We ran DFT (PBEsol) on a (100) thin film of WIr₃ (about 9 Å thick ({0001} on the underlying hexagonal axes)) and found that its density of states within about 0.2 eV of the Fermi level is 0.768 states/eV per atom.

When the (110) surface of MoIr3Al2 (space group P4/mmm) (6.1 Å film) is calculated with DFT (PBEsol), the surface energy is 2.79 J/m2.